Crystal; Method; Remark; Result
a single Al adatom at an A step (with a square microfacet) of Ag(111); RPBE; "the same calculation in r2SCAN+rVV10 missed its lab check on barriers; the adatom is metastable, as it's lower once it enters or rearranges the surface"; "Ea for hopping on the upper terrace 0.040 eV; energy barrier for hops parallel to the step, at its lower edge 0.397 eV; activation energy for hopping down over the step edge, starting at the upper edge 0.326 eV; EES (hopping), descent saddle relative to terrace saddle 0.278 eV; Eex for descent of the step (from the upper edge) 0.000 eV; saddle-point energy for step descent by exchange relative to the terrace-diffusion saddle point -0.048 eV"
Zn adatom at a close-packed Ir(100) step; r2SCAN+rVV10; this method missed its lab check on barriers; "Ea for hopping on the upper terrace 0.758 eV; energy barrier for hops parallel to the step, at its lower edge 0.591 eV; activation energy for hopping down over the step edge, starting at the upper edge 0.979 eV; EES (hopping), descent saddle relative to terrace saddle 0.269 eV"